Simulation summary

At the PBE0-D3(BJ)//ωB97X-D3(BJ) level, CH$_{2}$SiH$_{3}$⁻ formation through loss of neutral SiH$_{3}$ in DEA to gaseous CH$_{2}$(SiH$_{3}$)$_{2}$ (parent molecule: 1,3-disilapropane) (remark: not checked against measurements) shows a 0 K thermochemical limit for the reaction of 2.68 eV.

According to B2GP-PLYP-D3(BJ)//ωB97X-D3(BJ), the gas-phase dissociative electron attachment e⁻ + ZnEt(SH) → Zn(SH)⁻ + C2H5 (remark: not checked against measurements) has a 0 K thermochemical limit for the reaction of 1.11 eV.

According to r2SCAN-D4//ωB97X-D3(BJ), the gas-phase dissociative electron attachment e⁻ + SiEt(OMe) → Si(OMe)⁻ + C2H5 (remark: not checked against measurements) has a 0 K thermochemical limit for the reaction of 2.05 eV.

According to ωB97M-V//ωB97X-D3(BJ), the gas-phase ion-pair formation e⁻ + tBuOH → CH3C(CH2)(CH3)OH⁺ (rearranged) + H⁻ + e⁻ (parent molecule: tert-butanol) (remark: not checked against measurements) has a 0 K thermochemical limit for the reaction of 9.33 eV.

According to ωB97M-V//ωB97X-D3(BJ), e + PtCl(CO) → Cl + Pt(CO)+ + 2e (dissociative ionization, gas phase) (remark: not checked against measurements) has a 0 K thermochemical limit for the reaction of 12.19 eV.

At the r2SCAN-D4//ωB97X-D3(BJ) level, formation of C3H5⁻ (allyl anion) and neutral Li by DEA to gaseous Li(allyl) (remark: not checked against measurements) shows a 0 K thermochemical limit for the reaction of 1.63 eV.

According to CCSD(T)//ωB97X-D3(BJ), dissociative ionization of gaseous SnH(NH$_{2}$)$_{3}$ into Sn(NH$_{2}$)$_{3}$ + H⁺ + 2 e⁻ by electron impact (remark: not checked against measurements) has a 0 K thermochemical limit for the reaction of 16.63 eV.

According to PBE0-D3(BJ)//ωB97X-D3(BJ), the gas-phase ion-pair formation e⁻ + SnH(OH)3 → Sn(OH)3⁺ + H⁻ + e⁻ (remark: not checked against measurements) has a 0 K thermochemical limit for the reaction of 10.38 eV.

At the ωB97M-V//ωB97X-D3(BJ) level, e + BCl$_{3}$(OH$_{2}$) → Cl + BCl$_{2}$(OH$_{2}$)+ + 2e (dissociative ionization, gas phase) (remark: not checked against measurements) shows a 0 K thermochemical limit for the reaction of 10.62 eV.

According to PBE0-D3(BJ)//ωB97X-D3(BJ), the gas-phase dissociative ionization e⁻ + LuMe2 → LuMe + CH3⁺ + 2 e⁻ (remark: not checked against measurements) has a 0 K thermochemical limit for the reaction of 12.18 eV.

According to CCSD(T)//ωB97X-D3(BJ), the gas-phase electron-impact dissociative ionization CN + e⁻ → N⁺ + C + 2e⁻ (parent molecule: cyano radical) (remark: not checked against measurements) has a 0 K thermochemical limit for the reaction of 22.05 eV.

At the PBE0-D3(BJ)//ωB97X-D3(BJ) level, the gas-phase dissociative ionization e⁻ + GeMe3(SiMe3) → GeMe2(SiMe3)⁺ + CH3 + 2 e⁻ (remark: not checked against measurements) shows a 0 K thermochemical limit for the reaction of 9.20 eV.

According to ωB97M-V//ωB97X-D3(BJ), dissociative ionization of gaseous MoCl$_{2}$(NH$_{2}$) into MoCl(NH$_{2}$) + Cl⁺ + 2 e⁻ by electron impact (remark: not checked against measurements) has a 0 K thermochemical limit for the reaction of 17.20 eV.

At the PBE0-D3(BJ)//ωB97X-D3(BJ) level, the gas-phase dissociative ionization e⁻ + c-C3F6O → C3F5O (SMILES FC(F)(F)[C]1OC1(F)F) + F⁺ + 2 e⁻ (parent molecule: hexafluoropropylene oxide) shows a 0 K thermochemical limit for the reaction of 22.35 eV.

According to r2SCAN-D4//ωB97X-D3(BJ), the gas-phase dissociative ionization e⁻ + TiF4(py) → TiF3(py) + F⁺ + 2 e⁻ (py: pyridine) (remark: not checked against measurements) has a 0 K thermochemical limit for the reaction of 23.15 eV.

At the r2SCAN-D4//ωB97X-D3(BJ) level, the reaction In(OAc)$_{3}$(g) + e⁻ → In(OAc)$_{2}$(g) + OAc⁻(g) (remark: not checked against measurements) shows a 0 K thermochemical limit for the reaction of 0.91 eV.